Computed values

[r2SCAN] zincblende Si0.5Ge0.5 in F-43m, fluorine at an interstitial site, an ordered alloy, charge -1, atom: Ge with 4 Si at 2.41 to 2.52 Å, 4.4 Å from the defect: Ge Bader charge q (ground state) = -0.31 e, Ge Bader charge variation ΔQ with respect to the perfect lattice = 0.04 e
[r2SCAN] tetragonal germanium(IV) oxide, oxygen divacancy, in the q = +2 charge state (remark: the vacancy's electrons may be shared out unevenly): mean Bader charge on 2 Ge atoms at 1.4 Å from the defect centre = 1.90 e, mean Bader charge on 4 O atoms at 2.4 Å from the defect centre = -1.27 e, mean Bader charge on 2 Ge atoms at 3.3 Å from the defect centre = 2.50 e, mean Bader charge on 8 O atoms at 3.6 Å from the defect centre = -1.27 e, mean Bader charge on 2 O atoms at 5.1 Å from the defect centre = -1.31 e
[r2SCAN] germanium, aluminum-vacancy complex, at the measured lattice, charge -3, atom: Ge with 3 Ge at 2.46 to 2.53 Å and 1 Al at 2.72 Å, 2.2 Å from the defect: Ge Bader charge q (ground state) = -0.24 e, Ge Bader charge variation ΔQ with respect to the perfect lattice = -0.24 e